Calculated properties

formula; system; theory; remark; result
α-cristobalite SiO2(101) with 4.9 F per nm²; "etch step (*O)SiF3 + CHF3(g) → *OCHF2 + SiF4(g) (CHF3 breaking the last Si-O back bond; once the site has reacted with 2 HF), 1.63 nm² cell"; RPBE//r2SCAN+rVV10; not checked against measurements; "adsorption energy of the pre-reaction complex (negative if exothermic) 0.15 eV; relative energy of the separated products (separated reactants = 0) -0.13 eV; energy change on forming the adsorbed products from the separated reactants 0.06 eV; energy required to desorb the volatile reaction product -0.19 eV"
unpassivated, adsorbate-free Si(001) surface, 2×1; reaction Si3H8(g) → Si3H7* + H* (dissociative adsorption) at the two atoms of one dimer (bare Si and bare Si), A = 2.36 nm² per surface cell; rev-vdW-DF2//r2SCAN+rVV10; not checked against measurements; "precursor-state adsorption energy before reaction (negative = bound) -0.78 eV; reaction energy with the separated reactants as the zero of energy, to the product -2.45 eV"
otherwise Cl-terminated Si(001)-(2×1); "reaction GeCl2(g) → GeCl2* (addition to dangling bonds; the Ge atom bridges the two sites) at the two atoms of one dimer (bare Ge and bare Ge), A = 2.36 nm² per surface cell"; HSE06-D3(BJ)//r2SCAN+rVV10; "not checked against measurements; one of the step's bonds has already formed"; precursor-state adsorption energy before reaction (negative = bound) -1.01 eV
Ge(110), with one H on each top Ge atom; etch step (*Ge)(*GeH)2GeF + H2O(g) → (*Ge)(*GeH)GeF(OH) + *GeH2 (H2O breaking the Ge-Ge chain bond), 1.36 nm² cell; HSE06-D3(BJ)//r2SCAN+rVV10; not checked against measurements; "adsorption energy of the pre-reaction complex (negative if exothermic) -0.28 eV; product energy minus the sum of the isolated reactant energies 0.84 eV"